Calculations on LuInSe₂ in #166 with r²SCAN yield a single-crystal elastic constant C13 of 25.67 GPa, a single-crystal elastic constant C33 of 75.81 GPa, a single-crystal elastic constant C44 of 23.51 GPa, a Poisson's ratio (Voigt–Reuss–Hill average) of 0.254, an aggregate compressional wave velocity VP of 3.316 km/s and a polycrystalline shear wave velocity of 1.905 km/s.

With GGA-PBEsol, we obtain for BaMg₂P₂O₈ in #147 (under biaxial strain of -3% in the (0001) plane) a strain-induced change in total energy of 9.983 meV per atom and an average in-plane stress (tensile positive) of -3.274 GPa.

With rev-vdW-DF2, we obtain for gamma-titanium aluminide in #123 a single-crystal elastic constant C13 of 88.63 GPa, a single-crystal elastic constant C33 of 171.3 GPa, a single-crystal elastic constant C44 of 113.3 GPa, a Poisson's ratio (Voigt–Reuss–Hill average) of 0.256, an aggregate compressional wave velocity VP of 7.308 km/s and a polycrystalline shear wave velocity of 4.185 km/s. As measured, TiAl (γ, P4/mmm) has a Poisson's ratio of 0.238.

With GGA-PBEsol, we obtain for AgZnVO4 in I-4 an E_form of -1.6 eV atom⁻¹.

With TM, we obtain for Cs₄SnPb₃Br₁₂ in #87 a calculated minimum direct band gap of 1.646 eV.

Calculations on NaCu₂VTe₄ in #111 with vdW-DF3-opt1 (remark: doubtful: it includes the strain energy of another functional's geometry) yield an E_form of -0.2 eV atom⁻¹.

Calculations on RbScS2 in P63/mmc (on the lattice of CsScS2) with r²SCAN yield an electron effective mass of 0.76 m_0.

Calculations on Ga₃AlAs₃Sb in #160 (under biaxial strain of -1.2% in the (0001) plane) with r²SCAN yield a calculated bandgap of 0.3 eV.

Calculations on Zr₂Co₃Ni in #166 with rVV10 yield an E_form of -0.4 eV atom⁻¹.

With PET-MAD-S 1.6 (machine-learned potential), we obtain for GaAl₄N₂P₃ in #160 (+1.6% (10-10) biaxial strain, out-of-plane dimension fixed) a strain-induced change in total energy of 6.849 meV per atom and an average in-plane stress (tensile positive) of 4.038 GPa.

Calculations on SrZn₂Sb₂ in #164 (uniaxial strain ∥ [1-100]: +2.4%) with r²SCAN yield a density of states within about 0.2 eV of the Fermi energy of 0.031 states/eV per atom, a strain-induced change in total energy of 3.513 meV per atom and a uniaxial stress (tension positive) of 1.838 GPa.

Calculations on α-nickel molybdate (+2.4% (001) biaxial strain, out-of-plane dimension fixed) with HISS yield a calculated bandgap of 5.0 eV. In experiments on unstrained NiMoO4 (C2/m), the band gap is 2.0 eV.

With GGA-PBEsol, we obtain for Mn₂Au₁₀AlIn in #139 (in the ferromagnetic phase) an a-axis lattice constant of 5.763 Å, a cell parameter along the c axis of 15.25 Å, a ρ_calc of 14.56 g/cm^3 and an average nearest-neighbour interatomic distance of 2.741 Å.

With AM05, we obtain for Ta2In2C in R-3m a density of states within about 0.2 eV of the Fermi energy of 0.383 states/eV per atom.

With WC, we obtain for AgSnCl₃ in #1 (remark: doubtful: it includes the strain energy of another functional's geometry) an E_form of -0.8 eV atom⁻¹.

Calculations on Pd₅Cu in #187 with r²SCAN yield a density of states within about 0.2 eV of the Fermi energy of 1.569 states/eV per atom, a VRH shear modulus G of 41.32 GPa, a Hill-averaged Young's modulus of 115.1 GPa, a single-crystal elastic constant C11 of 249.8 GPa, a single-crystal elastic constant C12 of 171.6 GPa and a single-crystal elastic constant C13 of 123.0 GPa.

With LC-ωPBE, we obtain for BaSrW₂O₈ in #82 a calculated bandgap of 11.8 eV.

Calculations on lithium bismuthate (LiBiO₃) in #161 with MACE-MPA-0 (machine-learned potential) yield a single-crystal elastic constant C44 of 53.47 GPa, a Poisson's ratio (Voigt–Reuss–Hill average) of 0.241, an aggregate compressional wave velocity VP of 4.513 km/s, a polycrystalline shear wave velocity of 2.636 km/s and a Debye temperature from elastic constants of 379.1 K.

Calculations on MgZnS₂ in #115 (under biaxial strain of -0.75% in the (001) plane) with GGA-PBEsol yield a lowest ω_opt(Γ) (< 0 if imaginary) of 95.51 cm-1, a relative permittivity εr (electronic contribution, averaged over directions) of 5.024, a zero-frequency electronic refractive index (directional average) of 2.241 and an extraordinary minus ordinary refractive index of -0.027.

Calculations on sodium hydrogen difluoride (NaHF₂) in #166 with GGA-PBEsol yield an E_form of -2.3 eV atom⁻¹. In the lab, NaHF2 (R-3m) shows a formation enthalpy of -920.27 kJ/mol (298 K).

With HSE06+BSE, we obtain for LaPtSbO₆ in #149 (under biaxial strain of -1.6% in the (10-10) plane) (remark: doubtful) a binding energy of the first direct exciton of 1.776 eV.

With GGA-PBEsol, we obtain for Ba₃SiO in #74 a VRH shear modulus G of 16.66 GPa, a Hill-averaged Young's modulus of 44.21 GPa, a Poisson's ratio (Voigt–Reuss–Hill average) of 0.327, an aggregate compressional wave velocity VP of 3.572 km/s, a polycrystalline shear wave velocity of 1.811 km/s and a Debye temperature from elastic constants of 194.9 K.

With SCAN+rVV10, we obtain for BaAgBiTe₃ in #11 (remark: doubtful: it includes the strain energy of another functional's geometry) an E_form of -0.7 eV atom⁻¹.

Calculations on La₄CoPdN₄ in #65 with SevenNet-0 (machine-learned potential) yield an incompressibility of 102 GPa.